formula  space group  case  method  N_unpaired (q = +2)
filled skutterudite CeFe4P12  Im-3  P vacancy  r2SCAN with HSE06 band edges  1